First-principles data

gaseous WOCl4(OH2)⁺, doublet, cation of: aquatetrachlorooxotungsten by ωB97X-D3(BJ) -> Hirshfeld Nα − Nβ for the terminal O on the central W 0.00, minimum Cl atomic spin population (Hirshfeld) 0.00, maximum Hirshfeld spin population on a single Cl atom 0.52, Hirshfeld spin population on the aqua ligand 0.0